Computed values

Formula, Symmetry, Theory, Result
LaAg(CO3)2, C2/c, r2SCAN meta-GGA, minimum C–O interatomic distance 1.26 Å; minimum Ag–O interatomic distance 2.20 Å; minimum La–O interatomic distance 2.40 Å
Rb2LiTiF6, Immm, r2SCAN+U shifted to the HSE06 gap, static refractive index n(0) 1.51; electronic part of the relative permittivity (εel) 2.27; refractive index n (λ = 589 nm) 1.51; Abbe number (νd) 80; absorption threshold for vertical transitions at α = 1 μm⁻¹ 3.38 eV; computed absorption onset energy minus bandgap 0.16 eV
Mg3Ni2In, Fd-3m, r2SCAN meta-GGA, imaginary part of the interband dielectric function at 3 eV 13; imaginary part of the interband dielectric function at 5 eV 4.0
Y8GaAl2, C2/m, r2SCAN meta-GGA, Al 3p PDOS per atom integrated over occupied states 2.5; centroid of the occupied Al 3p PDOS (EF = 0) -1.67 eV
SrSbO2I, Cmcm, r2SCAN meta-GGA, effective mass of electrons along the crystallographic c axis 0.58 m_e; electron effective mass me* along the b direction 0.59 m_e; electron mass parallel to the a-axis 1.1 m_e
SrGe2 (strontium digermanide), R-3m, r2SCAN meta-GGA, C11 101 GPa; C12 27.2 GPa; C13 28.6 GPa; C33 93.1 GPa; C44 41.0 GPa; C14 12.8 GPa
C6H5Br3Se, C2/c, r2SCAN+rVV10 shifted to the HSE06 gap, static refractive index n(0) 2.37; electronic part of the relative permittivity (εel) 5.62; refractive index n (λ = 589 nm) 2.87; long-wavelength refractive-index anisotropy 0.600; birefringence (λ = 589 nm) 1.195; absorption threshold for vertical transitions at α = 1 μm⁻¹ 2.45 eV
Fr2KYI6, Fm-3m, r2SCAN+rVV10, energy above hull (E_hull) 31 meV per atom; calculated density 4.51 g/cm3; ΔEf with SOC -1.672 eV atom⁻¹